DFT results

Calculations on Co₈Ga [I4/mmm, No. 139] with SOGGA yield a density of states within about 0.2 eV of the Fermi level of 1.017 states/eV per atom, a spin polarisation near the Fermi level of -59.79 % and a largest spin moment on one atom of 1.481 μB.

With BEEF-vdW, we obtain for a (1 0 0) slab of WPt₂Ni₂ [C2/m, No. 12] (t_film = 9.0 Å) a density of states within about 0.2 eV of the Fermi level of 0.889 states/eV per atom.

Calculations on a (0 0 1) slab of Sc₆Ru₅Ge [Immm, No. 71] (t_film = 6.7 Å) with r2SCAN yield a density of states within about 0.2 eV of the Fermi level of 1.079 states/eV per atom.

With r²SCAN+D3(BJ), we obtain for a two-dimensional crystal of 1T'-WTe₂ [P2₁/m, No. 11] (number of layers: 4) a density of states within about 0.2 eV of the Fermi level of 0.157 states/eV per atom.

Calculations on a (110) film of Ba2Zn (about 12 Å thick, with Sr for the outermost Ba) with HSE12 yield a density of states within about 0.2 eV of the Fermi level of 0.751 states/eV per atom.

With PBEsol, we obtain for YNiGe₃ [Cmmm, No. 65] a density of states within about 0.2 eV of the Fermi level of 0.290 states/eV per atom.

With PBEsol, we obtain for a (1 1 0) slab of ScHfIrCo [F4̄3m, No. 216] (t_film = 9.0 Å) a density of states within about 0.2 eV of the Fermi level of 0.599 states/eV per atom, a spin polarisation near the Fermi level of -3.02 % and a largest spin moment on one atom of 0.412 μB.

Calculations on Cd4SnS3Te2 [R3m] with r²SCAN+SOC yield a density of states within about 0.2 eV of the Fermi level of 0.140 states/eV per atom.

With v2-sregTM, we obtain for a (1 1 0) slab of MnP-type ZrTe (t_film = 5.0 Å) a density of states within about 0.2 eV of the Fermi level of 1.176 states/eV per atom.

With r2SCAN, we obtain for a (1 1 0) slab of Y₂ZnAl [P4/mmm, No. 123] (t_film = 7.5 Å) a density of states within about 0.2 eV of the Fermi level of 0.719 states/eV per atom.

Calculations on a (100) film of V2MoAu (about 9 Å thick (on the ordered crystal's own axes)) with HISS (remark: doubtful: the cells may be in different spin or electronic states, so their differences needn't come from the stated change) yield a density of states within about 0.2 eV of the Fermi level of 0.514 states/eV per atom.

Calculations on La4Bi2AsN2 [C2/m] with PBEsol (remark: doubtful) yield a density of states within about 0.2 eV of the Fermi level of 0.272 states/eV per atom.

Calculations on a (0001) slab of TaRu₃ [P6₃/mmc, No. 194] (t_film = 4.3 Å) with HSE06 yield a density of states within about 0.2 eV of the Fermi level of 0.782 states/eV per atom.

Calculations on the (11-20) surface of Rh2Sn3 [P63/mmc] (4.2 Å film) with PBEsol yield a density of states within about 0.2 eV of the Fermi level of 0.848 states/eV per atom.

With r2SCAN, we obtain for a (101̄0) slab of Pd₃AgCu₂ [P3̄m1, No. 164] (t_film = 9.4 Å) a density of states within about 0.2 eV of the Fermi level of 0.533 states/eV per atom.

With HSE06, we obtain for Au₃Cu [P6₃/mmc, No. 194] a density of states within about 0.2 eV of the Fermi level of 0.234 states/eV per atom.

With HSE06, we obtain for a (1 0 0) slab of SrAuCuSi₂ [I4̄m2, No. 119] (t_film = 6.4 Å) (remark: doubtful) a density of states within about 0.2 eV of the Fermi level of 0.278 states/eV per atom.

Calculations on a (112̄0) slab of Mo₂C [R3̄m, No. 166] (t_film = 8.9 Å) with LDA yield a density of states within about 0.2 eV of the Fermi level of 0.848 states/eV per atom.

Calculations on a (110)-oriented slab of Ni₂AgSi (roughly 8 angstroms thick, using the ordered phase's crystallographic axes, outermost silver atoms replaced by zinc) with r2SCAN yield a density of states within about 0.2 eV of the Fermi level of 0.462 states/eV per atom.

Calculations on HfGe [Cmcm, No. 63] with r²SCAN+D3(BJ)+SOC yield a density of states within about 0.2 eV of the Fermi level of 0.290 states/eV per atom and a mean Fermi velocity of 4.100 10⁵ m/s.

With HSE12s+SOC, we obtain for the (110) surface of TiNi2Sn [Fm-3m] (4.3 Å film) a density of states within about 0.2 eV of the Fermi level of 0.667 states/eV per atom.

Calculations on the (001) surface of CsF2 [I4/mmm] (17.8 Å film) with HSE06 yield a density of states within about 0.2 eV of the Fermi level of 0.422 states/eV per atom.

Calculations on the (101) surface of CaV2Ga4 [I4/mmm] (12.1 Å film) with r²SCAN+SOC yield a density of states within about 0.2 eV of the Fermi level of 0.611 states/eV per atom.

Calculations on a (1 1 0) slab of Nb₂Mo₃ [P4/mmm, No. 123] (t_film = 4.5 Å) with r²SCAN+SOC (remark: doubtful) yield a density of states within about 0.2 eV of the Fermi level of 1.457 states/eV per atom.